{"formula": "α-Si3N4", "sg": "P31c", "case": "C on Si's site, on the 6c site with 4 N neighbours at a mean 1.74 Å", "xc": "DD-RSH-CAM", "carbon displacement from the lattice site in the +1 charge state [Å]": 0.63}